First-principles data

With r2SCAN meta-GGA, we obtain for C at the O position in monoclinic HfO2 [P2_1/c] (O site surrounded by 3 Hf atoms averaging 2.08 Å away, m_tot(q = +2) = 0 μB, m_tot(q = +1) = 1 μB, q = +2 not in its ground-state configuration) (remark: one charge is never the lowest (negative U); the spin is unsure; a lower electronic state was found) a mass-weighted displacement ΔQ between charge states +2 and +1 of 2.61 amu^½ Å and a maximum displacement of any atom between the q = +2 and q = +1 geometries of 0.18 angstrom. Calculations on a Zr interstitial defect in Si (M_tot = 2 μ_B at q = +2, M_tot = 3 μ_B at q = +1) with r2SCAN meta-GGA (remark: the spin is unsure) yield a mass-weighted displacement ΔQ between charge states +2 and +1 of 0.89 amu^½ Å and a maximum displacement of any atom between the q = +2 and q = +1 geometries of 0.06 angstrom.